Computed values

According to HSE06 on r2SCAN geometries, a Zn atom (bonded to 4 O; 3.49 Å from the defect) at interstitial H (charge +1; as a hydroxyl; nearest metals Ga at 2.4 Å, Zn at 2.5 Å, Ga at 2.7 Å, Ga at 3.4 Å and Zn at 3.5 Å) in low-density amorphous structure of InGaZnO<sub>4</sub> at 5.24 grams per cubic centimetre (remark: such values missed their lab check; a learned potential made the glass) has a quadrupole coupling C_Q of ⁶⁷Zn of -29.2 MHz.